Calculated properties

Calculations on a neutral W vacancy (site 3 of 3) in VWN2 [P3m1] (48-atom cell, from the pure elements) with r2SCAN+D3(BJ) yield a ΔEf of -1.16 eV.
With r2SCAN+SOC, we obtain for Au4Bi3Sn2 [C2/m, no. 12] a calculated band gap Eg of 0.00 eV.
With MS0, we obtain for Li3Ba2NbN4 [C2/c] (remark: doubtful) an electron effective mass of 1.42 m₀.
With PBEsol, we obtain for a neutral vacancy on the Ni sublattice (V_{Ni}) (site 2 of 4) in Al6CoNi4Rh [Pmm2, no. 25] (periodic cell with 24 atoms) a mean density of states in a window of roughly ±0.4 eV centred on EF of 0.455 states/eV per atom, a DOS spin polarization near EF of -0.52 %, a total spin magnetic moment of the cell of 0.849 Bohr magnetons and a largest atomic spin magnetic moment of 0.373 Bohr magnetons.
With SevenNet-l3i5 (machine-learned potential), we obtain for CoFe3Pd4 [I4/mmm, no. 139] a V/N of 13.8 Å³/atom.
Calculations on an Os-for-Co substitution (Os_{Co}) in Ca2CoN2Ni [Pmmm, no. 47] (1 out of 4) with r²SCAN yield a DOS spin polarization near EF of -29.87 % and a largest atomic spin magnetic moment of 1.827 Bohr magnetons.
With HSE12, we obtain for the (100) surface of InAlAsSb [Pmn21] (6.5 Å film) an ionization potential (IP) of 5.70 eV.
With vdW-DF3-opt2, we obtain for Ta2WMoC4 [P3m1] a mean density of states in a window of roughly ±0.4 eV centred on EF of 0.493 states/eV per atom.
Calculations on the C2Nb4PSn(11-20) surface [P-6m2, no. 187] (6.5 Å thin film) with PBEsol yield a mean density of states in a window of roughly ±0.2 eV centred on EF of 0.624 states/eV per atom.
With PBEsol, we obtain for Ge2Pd2U [I4/mmm, no. 139] (remark: not the ground state) a lattice parameter a of 4.097 angstrom, a cell parameter along the c axis of 10.46 angstrom, a crystal density of 11.28 g/cm3, an average nearest-neighbor distance ⟨dNN⟩ of 2.579 angstrom and a smallest interatomic separation of 2.389 angstrom. Measurements on it find a = 4.2, c = 10.23 Å (ThCr2Si2 type).
With HSE06, we obtain for the AlAu(001) surface [P4/nmm, no. 129] (10.5 Å thin film) (remark: doubtful: it includes the strain energy of another functional's geometry) a surface energy σ of 0.87 J/m^2.
With PBEsol, we obtain for a neutral Y antisite on the Mg site (Y_{Mg}) (next to 4 Mg and 4 Y) in AuMg2Y [F-43m, no. 216] (32-atom simulation cell, with respect to the elemental phases) a ΔEf of 0.80 eV.